DFT results

Zr2AuGa (#65) by r2SCAN → lowest zone-center optical phonon frequency (negative if imaginary) 51.02 cm-1